| Crystal | System | Theory | Remark | Result |
|---|---|---|---|---|
| reduced-density amorphous InGaZnO4 (ρ = 4.75 g cm⁻³) | In atom (with a share of the trapped electrons; neighbours O at 2.10, 2.16, 2.18, 2.20 and 2.57 Å; nearest metal In at 3.04 Å; 1.93 Å from the defect) at an O vacancy (charge 0; the missing O was bonded to 3 In; nearest metals In at 1.8 Å, In at 1.9 Å, In at 2.3 Å, Ga at 3.2 Å and Zn at 3.6 Å) | r2SCAN meta-GGA | such values missed their lab check, which had only other elements; a learned potential made the glass | ¹¹⁵In quadrupolar coupling constant C_Q -173 MHz; asymmetry parameter η of the electric field gradient tensor 0.88 |
| amorphous ternary oxide containing indium and gallium in a mole ratio of 3 to 1 | In atom (bonded to 6 O; 3.62 Å from the defect) at an O vacancy holding one H (charge +1; as H on metal; the missing O was bonded to 3 In and 1 Ga; nearest metals Ga at 1.8 Å, In at 2.3 Å, In at 2.4 Å, In at 2.8 Å and In at 3.7 Å) | LAK on r²SCAN geometries | such values missed their lab check, which had only other elements; a learned potential made the glass | ¹¹⁵In quadrupolar coupling constant C_Q 292 MHz |